[r2SCANh] TlY17Ir6O36 (P1, No. 1), non-spin-polarized: crystal density = 6.97 g/cc